According to PBE+D3(BJ), monoclinic In5NP3As (Cm) (remark: doubtful: it includes the strain energy of another functional's geometry) has a formation energy of -0.07 eV/atom. At the LAK level, tetragonal Sc3Ti2N3O4 (I-4m2) (remark: doubtful: it includes the strain energy of another functional's geometry) shows a formation energy of -2.40 eV/atom.